AgIn2 (space group No. 225) by BEEF-vdW -> lowest optical phonon at the zone centre (negative if imaginary) 91.98 cm⁻¹
MgCdS2 (space group No. 6) by r2SCAN -> static dielectric constant 6.9
ThOHI (space group No. 166) by HSE06+D3(BJ) (remark: without LO-TO splitting) -> highest zone-center phonon 1295 cm-1
In2HfN2 (space group No. 166) by rVV10 -> lowest optical phonon at the zone centre (negative if imaginary) 23.17 cm⁻¹
Sc2Se2Te (space group R-3m) by LDA -> lowest optical phonon at the zone centre (negative if imaginary) 65.80 cm⁻¹
TaV2Ge6 (space group C222) by HSE06 (remark: doubtful: it includes the strain energy of another functional's geometry) -> formation energy -0.20 eV/atom
V3MoSi2 (space group No. 42), in the Ta3MoSi2 lattice by r2SCAN -> density of states within about 0.2 eV of the Fermi level 1.071 states/eV per atom, Drude plasma energy (mean over directions) 2.886 eV, resistivity times mean free path, ρλ (mean over directions) 13.38 10⁻¹⁶ Ω m²
SmRh3C (space group No. 221) by PBEsol+SOC -> density of states within about 0.4 eV of the Fermi level 1.712 states/eV per atom, largest spin moment on one atom 5.157 μB, largest orbital moment on one atom, in size 2.175 μB
Cs2KCo3Se6 (space group C2/m) by HSE06 -> calculated smallest direct gap 1.786 eV
HfSi5C6 (space group No. 146) by r2SCAN -> density 4.862 g/cm³, mean distance to the nearest neighbour 1.901 Å, lattice constant a 5.530 Å, lattice constant c 15.13 Å, mean distance from the Hf site to its 4 nearest neighbours 2.147 Å
Sc2PO (space group No. 166) by PBEsol -> elastic constant C13 89.20 GPa, elastic constant C33 229.3 GPa, elastic constant C44 104.6 GPa, Drude plasma energy (mean over directions) 4.735 eV, Drude plasma energy (in the basal plane) 4.468 eV, Drude plasma energy (along c) 5.228 eV
Pb3MgSe2Te2 (space group R3m), -1% biaxial strain in the (10-10) plane by HSE06 -> calculated band gap 0.91 eV
CrNi5 (space group No. 216) by HSE06 (remark: not the ground state) -> bulk modulus 188 GPa
CsScS2 (space group No. 194) by PBEsol -> lowest optical phonon at the zone centre (negative if imaginary) 50.25 cm⁻¹, mean electronic relative permittivity 6.154, long-wavelength refractive index (mean over directions) 2.481, birefringence (extraordinary less ordinary index) -0.220
3C-AlN by r2SCAN -> Poisson's ratio (Hill average) 0.240, longitudinal speed of sound in a polycrystal 10.93 km/s, transverse speed of sound in a polycrystal 6.386 km/s, elastic Debye temperature 965.6 K [observed: AlN (P63mc): longitudinal speed of sound = 10.4 km/s, transverse speed of sound = 6.28 km/s (ceramic), Debye temperature = 950 K; AlN (hexagonal, P63mc): Poisson's ratio = 0.25 (ceramic)]
TiVAl6 (space group P4/mmm) by r2SCAN -> calculated band gap 0.00 eV